Simulation summary

Task: estimate the CCSD(T)//ωB97X-D3(BJ) result for the gas-phase dissociation SnCl2(OiPr) → SnCl2 + OiPr (remark: not checked against measurements).
Answer: bond dissociation energy at 0 K 1.49 eV

Task: estimate the r²SCAN ΔSCF on r²SCAN+rVV10 geometries result for an O atom (in ClMoO2; bonded to Mo, and to 2 Ni of the surface) of reacted MoO2Cl2 (split into ClMoO2 (on Ni) and Cl (on Ni)) on bare Ni(111) surface (1.20 nm⁻² coverage) (remark: its lab check passed, but had no case like this; other products may be lower).
Answer: core-level O 1s binding energy (from the Fermi level, calibrated to one measured line) 530.26 eV

Task: estimate the ωB97X-D3(BJ) result for the first-order saddle point on the gas-phase protolysis pathway from SiI(CH3)3 + HI to SiI2(CH3)2 + CH4 (singlet PES).
Answer: H-C distance (forming bond) 1.22 Å and H-C Mayer bond order (forming bond) 0.52

Q: What does HSE06 ΔSCF on r²SCAN+rVV10 geometries give for a surface Ga atom (bonded to 3 O, and to F of the adsorbate; 0.1 Å below the adsorbate-free surface's top heavy atom; one of 3 alike) beside intact adsorbed MoF6 on bare β-Ga2O3 (010) surface (0.73 nm⁻² coverage) (remark: its lab check passed, but had no case like this; the surface is metastable, as it has a lower form; partly dissociated, with a bond stretched by over 18%; at best metastable, as a reacted form is lower; a bond of the surface opens)?
A: The core-level Ga 2p3/2 binding-energy shift (relative to the substrate's own line) is -0.11 eV.

Task: estimate the ωB97X-D3(BJ) result for the reactant complex of the gas-phase insertion WH2Cp2 + GeH2 → WH(GeH3)Cp2 (singlet spin state).
Answer: entropy at 298 K and 1 bar relative to the separated reactants -152.4 J/(mol K) and total Hirshfeld charge on the first reactant's atoms 0.33 e

Q: What does PBEsol give for the band of the antisymmetric deformation of CH3 bonded to N (mixed with the umbrella of CH3 bonded to N; the higher in wavenumber of 2 such; 2 modes per cell) at the reacting site before the step NMe2* + H* → HNMe2 (earlier: HNMe2 dissociates at a bond to H) on pristine Ru(0001) (lateral cell size 1.0 nm²) (remark: not checked against measurements)?
A: The infrared intensity (per cell, field normal to the surface) is 2.4 km/mol.

Q: What does r²SCAN on HSE06 geometries give for In on Si's site next to interstitial Co in diamond cubic Si (Fd-3m) (charge 0, spin 1, about C3v symmetry, nucleus: Si with 4 Si at 2.35 to 2.36 Å, 4.51 Å from the atom with the most spin, mean of 3 alike)?
A: The net spin on the atom (in its Voronoi cell) is 0.006 electrons.

Task: estimate the r²SCAN+rVV10 result for a free-standing (001) film of 6 cation layers cut from antipolar orthorhombic (Pbca) HfO2 (indexed on a 10.0 × 5.2 × 5.0 Å cell, bare, doped with 2 N for O and 1 O vacancy per 52 Å² cell, dopants in the middle layers) (remark: not checked against measurements).
Answer: mean number of cations bound to N 4, mean bond length of N 2.145 Å, mean Bader charge of N -1.70 e, shortest distance from O vacancy to N 2.12 Å, shortest distance from N to N 2.65 Å and mean change in the bond vectors far from the dopants 0.15 Å

Q: What does HSE06 ΔSCF on r²SCAN geometries give for an In atom (with a share of the trapped electrons; neighbours O at 2.11, 2.12, 2.24 and 2.39 Å; nearest metal Ga at 2.65 Å; 3.33 Å from the defect) at interstitial H (charge -1; as a hydroxyl; nearest metals In at 2.4 Å, Ga at 2.4 Å, In at 2.6 Å, In at 2.6 Å and In at 3.1 Å) in amorphous In-Ga oxide (In:Ga = 2:1) (remark: not checked against measurements; a learned potential made the glass; metals trap two of the electrons, and in HSE06 such forms are almost never as stable as charge +1; includes a lasting rearrangement of the glass; without the cell's charged background, about 0.2 eV higher per unit of positive charge)?
A: The core-level In 3d binding-energy shift (relative to its element's mean in the defect-free film) is -0.51 eV.

Q: What does rev-vdW-DF2 give for CH2CCHCCH2 adsorbed on Al/Cu-terminated η2-CuAl(001) (axes b < c < a) (remark: this method missed its lab check)?
A: The formation energy (against CH4(g) and H2(g)) is 5.53 eV.

Q: What does r²SCAN ΔSCF on HSE06 geometries give for a Hf atom (bonded to 5 O at 1.91 to 2.17 Å; 2.5 Å from the defect's centre; at the SiO2/HfO2 interface nearest the channel's upper face) at an O vacancy (charge 0; 0.9 Å into the amorphous SiO2 from the SiO2/HfO2 interface nearest the channel's upper face) in a stack of (001) silicon with HfO2 over an interlayer of SiO2 (remark: atoms' shifts narrowly missed their lab check; one small model of the interface; includes a wider rearrangement of the stack; its carriers may lie in a trap of the stack's own; atoms move off their sites; a lower structure may be missing; without the defect, a final state kept from drawing electrons into an empty level; a final state kept from drawing electrons into an empty level; the frozen core made Hf's shifts 21% too large in test molecules)?
A: The core-level Hf 4f binding-energy shift (relative to the same atom without the defect) is 0.18 eV.

Q: What does HSE06 give for a defect pair of a N-for-O substitution and a S-for-O substitution (N_O–S_O) in low quartz (SiO2) (charge 0, spin 1/2, about C1 symmetry, nucleus: Si with 3 O at 1.61 to 1.62 Å and 1 N at 1.69 Å, 1.69 Å from the atom with the most spin) (remark: the isotropic part lacks core polarization)?
A: The isotropic ²⁹Si hyperfine coupling a is 35.6 MHz and the axial ²⁹Si hyperfine coupling b (A∥ = a + 2b) is -0.83 MHz.